DFT results

Within DFT-r2SCAN, IrZr₃N in Cmcm, #63 is found to have a total magnetic moment per atom of 0.00 μB/atom. Within r2SCAN with HSE06 band edges, Os on amorphous HfSiO4 (remark: a learned potential made the glass; doubtful) is found to have a p-type Schottky barrier of 4.13 eV. Fm-3m PbSe(100) on I4/mmm Ba2ZrO4(001) was studied in r2SCAN+rVV10, where its interfacial work of separation equals 0.887 J/m2, its shortest interatomic distance across the interface equals 2.72 Å and its interface dipole equals 2.34 eV. a film of Fm-3m PtIn₂(110) on Fm-3m Cu(100), lattice match 4 was studied in r2SCAN+rVV10, where its interfacial work of separation equals 2.59 J/m2, its shortest interatomic distance across the interface equals 2.59 Å and its work function difference (film minus the substrate) equals -0.171 eV. R3m BaTiO₃(11-20)/Fm-3m CaF₂(110) was studied in r2SCAN+rVV10 with HSE06 band edges, where its valence band discontinuity ΔEv (positive if higher in the film) equals 2.94 eV and its conduction band discontinuity ΔEc (positive if higher in the film) equals -2.89 eV. R-3m As(0001) on R-3m Bi3Se4(0001) was studied in r2SCAN+rVV10, where its interfacial work of separation equals 0.261 J/m2, its shortest interatomic distance across the interface equals 3.48 Å and its work function difference (film minus the substrate) equals -0.307 eV. a film of Fm-3m TiN(100) on P6₃/mmc SrCuAs(10-10) was studied in r2SCAN+rVV10, where its shortest interatomic distance across the interface equals 1.92 Å and its interface dipole equals -0.622 eV. Within r2SCAN+rVV10, a film of R-3m CsICl₂(01-12) on Pca2₁ Bi₂MoO₆(120) is found to have an interfacial work of separation of 0.349 J/m2, a shortest interatomic distance across the interface of 2.93 Å and an interface dipole of -0.321 eV. a film of P6₃mc CdS(11-20) on Immm RbO(001) was studied in r2SCAN+rVV10, where its interfacial work of separation equals 0.318 J/m2, its shortest interatomic distance across the interface equals 3.45 Å and its interface dipole equals 2.48 eV. the interface between CuPd(110) and bixbyite-type Sc₂O₃(110) was studied in r2SCAN+rVV10, where its interlayer distance at the interface equals 2.04 Å. Within r2SCAN+rVV10, a film of I-42m Cu₂CdSnS₄(001) on Pm-3m PbTiO₃(100) is found to have an interfacial work of separation of 0.832 J/m2, a shortest interatomic distance across the interface of 1.95 Å and an interface dipole of -0.0858 eV. the Si₁₋ₓGeₓ (x = 0.375)/Si₁₋ₓGeₓ (x = 0.6875) heterojunction grown on Si₀.₃₁₂₅Ge₀.₆₈₇₅(001) was studied in HSE06 with spin–orbit coupling, where its conduction band discontinuity ΔEc (positive if higher in the second layer) equals 0.311 eV, its valence band discontinuity ΔEv (positive if higher in the first layer) equals -0.184 eV, its theoretical band gap Eg of the first layer equals 0.805 eV and its theoretical band gap Eg of the second layer equals 0.931 eV.